DFT results

Formula, Space group, System, Method, Remark, Result
Pd3Tl2Se2, R-3m, -, HSE06, -, calculated bandgap energy 0.0 eV
Rh8Cu, I4/mmm, "(110) surface, 5.6 Å film", BEEF-vdW, -, "near-Fermi-level density of states (DOS, window half-width ≈ 0.2 eV) 1.442 states/eV per atom"
Pu2ZnGa3, R-3m, -, PET-OMat-S (machine-learned potential), -, formation energy -0.4 eV per atom
Ga2BiSbO8, Cmmm, -, HISS, doubtful, calculated widest band gap in the vicinity of the Fermi level 2.632 eV
Rh3Ni4, I4/mmm, -, PBEsol, -, lowest zone-center optical phonon frequency (negative if imaginary) 86.48 cm-1
GaAlAsSb, R3m, "(11-20) surface, 6.3 Å film", HSE03, -, calculated lowest direct bandgap 0.656 eV
ScCr2Te4, C2/m, "(010) surface, 9.9 Å film", r2SCAN, -, WF 4.9 eV
Pd3Bi2S2, I213, "tungsten at the bismuth position (WBi), 1 in 8", BEEF-vdW, doubtful: it includes the strain energy of another functional's geometry, substitutional energy 3.8 eV
Bi5SbSe3Te6, -, "neutral tellurium vacancy (VTe) (site 5 of 6) in a sheet, 30-atom cell", r2SCAN, doubtful, ionization potential (IP) 4.8 eV
Cu2CdGeSSe3(010) surface, Cm, 4.0 Å film, BEEF-vdW, -, calculated lowest direct bandgap 1.782 eV
SrCu3Ge2(110) surface, C2/m, 3.9 Å film, r2SCAN, -, "near-Fermi-level density of states (DOS, window half-width ≈ 0.2 eV) 0.516 states/eV per atom"
A15 V3Au, -, "lanthanum at the vanadium position (La_V), 1 in 24", SevenNet-l3i5 (machine-learned potential), -, substitutional energy 2.1 eV
Ge3Si11C2, P1, "neutral silicon vacancy (VSi) (site 6 of 11), 32-atom cell, from the pure elements", PBEsol, doubtful: it relaxed to a cell whose proportions differ from the given one's by over 8%, ΔEf 1.3 eV
PdCu4, C2/m, "gold at the palladium position (AuPd), 1 in 6", LDA, doubtful: it includes the strain energy of another functional's geometry, substitutional energy 0.3 eV
Ruddlesden–Popper Sr3Ti2O7, -, "hafnium at the strontium position (HfSr) (9-fold site), 16.7% Hf", r²SCAN+D3(BJ), "doubtful: the moment doesn't fit the electron count, so bands are partly filled on this k-mesh", total spin moment per cell 1.875 Bohr magnetons; highest spin moment of any atom 0.496 Bohr magnetons
WGe2, I4/mmm, "chromium at the germanium position (CrGe), 1 in 18", r2SCAN, -, substitutional energy 0.8 eV
CoPt2Pd, R-3m, -, PET-OMat-S (machine-learned potential), -, elastic modulus C44 54.39 GPa; νH 0.334; longitudinal sound speed in the polycrystalline material 4.324 km/s; aggregate shear-wave velocity VS 2.160 km/s; ΘD (elastic) 295.7 K
Mg7ZnSeTe7, Pmm2, -, r²SCAN+D3(BJ)-ATM, -, average volume per atom 32 Å³/atom
Ti6Ir7Al16, Fm-3m, "gallium at the aluminum position (GaAl) (13-fold site), 1 in 16", SOGGA, doubtful, "near-Fermi-level density of states (DOS, window half-width ≈ 0.4 eV) 0.536 states/eV per atom"
RhPdCuAl, F-43m, "neutral rhodium antisite on the palladium site (RhPd), 32-atom cell", optB86b-vdW, -, "near-Fermi-level density of states (DOS, window half-width ≈ 0.4 eV) 0.484 states/eV per atom"
Ba2In3Bi2(100) surface, C2/m, 5.8 Å film, HSE12s, -, calculated bandgap energy 0.0 eV
Co2PdAu6, C2/m, -, r2SCAN, -, net magnetic moment μ 0.5 μ_B/atom
Ti2NiAs, P-1, "lead at the arsenic position (PbAs), 1 in 8", PBEsol, doubtful: it relaxed to a cell whose proportions differ from the given one's by over 8%, "near-Fermi-level density of states (DOS, window half-width ≈ 0.4 eV) 0.912 states/eV per atom"
Zr3NbPd2, P4/mmm, -, r²SCAN+D3(BJ), -, average volume per atom 19 Å³/atom
BaTi2AlO6, Cm, "neutral interstitial hydrogen (H_i), 30-atom cell", TASK, -, total spin moment per cell 2 Bohr magnetons; highest spin moment of any atom 0.746 Bohr magnetons
BaZnCl4, Pbcn, "neutral interstitial chlorine (Cl_i), 24-atom cell, from the pure elements", HSE06, doubtful: it includes the strain energy of another functional's geometry, ΔEf 1.2 eV
Cd6S5Se, P-4m2, "Hg substituting for Cd (site 1 of 3), 1 in 12", M06-2X, -, calculated widest band gap in the vicinity of the Fermi level 3.985 eV; calculated energy gap between occupied and unoccupied states 3.985 eV
Hf3Zr3AuSb2, P31m, "As substituting for Sb, 1 in 6", HSE06, -, "near-Fermi-level density of states (DOS, window half-width ≈ 0.4 eV) 0.451 states/eV per atom"
BaCa2Mg(110) surface, P4/mmm, 5.5 Å film, WC, doubtful, WF 2.6 eV
CaPd4Au8, C2/m, "neutral interstitial gold (Au_i), 26-atom cell, from the pure elements", PBEsol, -, ΔEf 1.6 eV
PbSnRu2O6, R3, "vanadium at the ruthenium position (site 1 of 2), 1 in 6", PBEsol, doubtful, substitutional energy -4.5 eV
RbTlBr3, R-3, "Hg substituting for Tl (site 1 of 2), 1 in 6", PBEsol, doubtful, substitutional energy 0.7 eV